{"compound": "In-Ga-Zn oxide (amorphous, 2:3:1 metal atomic ratio)", "system": "Ga atom (with a share of the trapped electrons; neighbours O at 1.88, 1.88 and 1.91 Å; nearest metal In at 2.58 Å; 3.11 Å from the defect) at an O vacancy holding one H (charge -1; as H on metal; the missing O was bonded to 3 In; nearest metals In at 1.8 Å, In at 2.3 Å, In at 2.5 Å, Zn at 2.9 Å and Ga at 3.0 Å)", "method": "HSE06 on r2SCAN geometries", "remark": "such values missed their lab check; a learned potential made the glass; metals trap two of the electrons, and in HSE06 such forms are almost never as stable as charge +1", "⁷¹Ga quadrupole coupling C_Q (eQV_zz/h) [MHz]": -9.6, "asymmetry parameter η of the electric field gradient tensor": 0.86}
{"compound": "interstitial O in amorphous In-Ga-Zn oxide (In:Ga:Zn = 1:1:4)", "system": "mean over sites", "method": "r²SCAN", "remark": "a learned potential made the glass; not checked against measurements; it may sooner change its charge at most sites; a lower hop is often missed", "lowest single-hop barrier (charge 0, the O-O bond passes to another pair of O) [eV]": 1.00}
{"compound": "fluorinated bixbyite Y2O3(111), with 3.1 bridging F per nm²", "system": "O atom (in C2H3O2; bonded to C, and to Y of the surface) of reacted acetic acid (split into C2H3O2 (on Y) and H (on O)), coverage 0.52 per nm²", "method": "HSE06 ΔSCF on r2SCAN+rVV10 geometries", "remark": "not checked against measurements; other products may be lower", "E_B(O 1s) − E_B(O 1s, O bonded to C in AcOH gas) [eV]": -1.43}
{"compound": "SnF₄(001) facet", "system": "reaction Sn(en)* + 4 F* → Sn vacancy + SnF4(en)(g) (en = ethylenediamine) at a top Sn atom (originally bonded to 6 F), 1.65 nm^2 surface supercell", "method": "HSE06-D3(BJ)//r2SCAN+rVV10", "remark": "not checked against measurements", "desorption energy of the volatile etch product [eV]": 4.15}
{"compound": "the reaction AlH2(acac)* → AlH2* + acac* on Ir(111)", "system": "acac: acetylacetonate", "method": "rev-vdW-DF2", "remark": "the barrier may be far too high, as the path may not begin at the reactant's lowest pose", "d_TS(Al-O), breaking bond [angstrom]": 2.28, "imaginary frequency of the transition state (magnitude, rigid slab) [1/cm]": 147, "Q_ads^TS (Bader, net) [e]": 0.49, "zero-point vibrational energy correction to the forward reaction barrier [eV]": -0.09}
{"compound": "the reaction Ru(chd)(CO)3* → Ru(chd)(CO)2* + CO* on Ru(10-15) precovered with 1.2 chd per nm²", "system": "1.69 nm² cell, chd: 1,3-cyclohexadiene", "method": "harmonic transition-state theory on rev-vdW-DF2", "remark": "this method missed its lab check on clean surfaces' barriers; may be too fast, as any rise to the separated fragments isn't counted", "log₁₀ of the reaction probability per gas-surface collision at 300 °C, without blocking by the layer": 0.0}
{"compound": "SiO₂/Si₀.₇₅Ge₀.₂₅(110) strained to Si", "system": "Si dangling bond (backed by three Si, a centre of the Pb family) with added Cl near the interface, 0.8 angstroms inside the Si₀.₇₅Ge₀.₂₅ from interface 2", "method": "HSE06", "remark": "one site in one model; the site was built around H, so may be tight; a lower structure may be missing; not checked against measurements", "E_pass (vs. Cl₂ molecules, E_F at Si₀.₇₅Ge₀.₂₅ midgap, exothermic if negative) [eV]": -1.60, "HCl-based passivation reaction energy with 1/2 H₂ by-product (negative if exothermic), Fermi energy at mid-gap of Si₀.₇₅Ge₀.₂₅ [eV]": -0.62}
{"compound": "low quartz (SiO₂)", "system": "defect pair of S replacing O and a H interstitial, charge 0, spin 1/2, about C1 symmetry, nucleus: O with 2 Si at 1.61 Å, 2.45 Å from the atom with the most spin", "method": "HSE06", "remark": "this charge is never the stable one", "principal component of A(¹⁷O) with the smallest absolute value [MHz]": -2.81, "¹⁷O A-tensor eigenvalue of intermediate magnitude [MHz]": -2.91, "principal component of A(¹⁷O) with the largest absolute value [MHz]": -9.88, "A_iso^core(¹⁷O) [MHz]": 1.54}
{"compound": "zinc-blende ZnSe", "system": "P replacing Se, spin state with total moment 0 μB for defect charge +1 and 1 μB for defect charge 0", "method": "DD-r2SCAN", "remark": "one vibration describes it poorly; such barriers missed their lab check, and real ones can be far lower", "electron capture barrier E_b (classical, CCD, initial charge state q = +1) [eV]": 0.00}
{"compound": "single CO₂ molecule + free-standing monolayer h-BN with an 16-atom, four-ring pyrene-shaped pore and 10 rim atoms each terminated by one H", "system": "relaxed defect has out-of-plane asymmetry, one face labeled upper, at the transition state for passing through it", "method": "r2SCAN+rVV10", "guest harmonic frequency ω (highest mode, sheet held rigid) [1/cm]": 2414, "2nd largest harmonic wavenumber from the guest-only partial Hessian (sheet frozen) [1/cm]": 1355, "3rd highest harmonic wavenumber of the guest with the sheet frozen [1/cm]": 649, "4th highest normal-mode frequency of the guest in the harmonic, frozen-sheet approximation [1/cm]": 639}
{"compound": "first transition state in the aqueous oxidation of the Si-C bond of Si(OH)F2-CH3 (a cluster model of a low-k organosilicate) by H2SO5", "system": "3 further explicit waters, etchant at 1 mol/L, its parts already together, multistep oxidation; at this point: Si-O forms and 2 H transfers", "method": "B3LYP-D4/C-PCM", "Si–C distance to the leaving group [angstrom]": 1.841, "imaginary frequency (absolute value) [1/cm]": 196, "Si···O distance for the bond being formed [angstrom]": 2.116, "bond angle between the attacking and departing groups [°]": 85}
{"compound": "Ag at the coherent Σ3 (112)[11̄0] twin STGB of W (bcc)", "system": "1.36 at/nm² of solute", "method": "PBEsol", "remark": "the same calculation in r2SCAN missed its lab check", "most negative segregation energy among the sites, from the most stable site in bulk W (negative = attractive) [eV]": -0.48}
{"compound": "Ta atom occupying an Zr site in amorphous Ni₅₀Zr₅₀", "system": "avg. over sites", "method": "r²SCAN", "remark": "a learned potential made the glass", "atoms-in-molecules (AIM) charge on Ta [e]": 0.44, "Bader volume of Ta [Å³]": 18.4, "local magnetic moment of Ta [μB]": 0, "distance between Ta and the closest atom [angstrom]": 2.47}
{"compound": "o-phase Hf₀.₅Zr₀.₅O₂(100) on an amorphous SiO₂ layer", "system": "Hf atom (bonded to 6 O at 2.01 to 2.72 Å and 1 F at 2.11 Å; bonded to the added F; 0.8 Å into the orthorhombic Hf0.5Zr0.5O2 from the interface) at an O vacancy with added F (charge -1; 0.7 Å into the orthorhombic Hf0.5Zr0.5O2 from the interface) in a stack", "method": "PBEsol ΔSCF on HSE06 geometries", "remark": "atoms' shifts narrowly missed their lab check; one small model of the interface; the alloy is an ordered stand-in; the frozen core made Hf's shifts 21% too large in test molecules", "Hf 4f core-level shift relative to the same atom in the defect-free structure [eV]": -0.35, "Hf 4f core-level shift in the initial-state approximation, with respect to the same atom in the absence of the defect [eV]": 0.27, "Hf 4f chemical shift due to final-state effects, relative to the same atom in the defect-free system [eV]": -0.62}
{"compound": "monoclinic ZrO2", "space_group": "P21/c", "system": "Cl on O's site next to Sr on Zr's site, charge -2, spin 1/2, on the O site with 3 Zr at a mean 2.09 Å, about C1 symmetry, nucleus: O with 4 Zr at 2.13 to 2.23 Å, 2.15 Å from the atom with the most spin", "method": "HSE06", "principal component of A(¹⁷O) with the smallest absolute value [MHz]": 2.45, "¹⁷O A-tensor eigenvalue of intermediate magnitude [MHz]": 3.65, "principal component of A(¹⁷O) with the largest absolute value [MHz]": -5.85, "A_iso^core(¹⁷O) [MHz]": 0.75}
{"compound": "InF₃(011̄2) facet", "system": "ligand transfer F* + GeCl4 → Cl* + GeFCl3, which hands Cl to a top In atom (originally bonded to 6 F), 1.17 nm^2 surface supercell", "method": "RPBE//r2SCAN+rVV10", "remark": "not checked against measurements", "E(most strongly bound state found) − E(separated reactants) [eV]": 0.12, "ΔE (most strongly bound state found → separated products) [eV]": -0.24}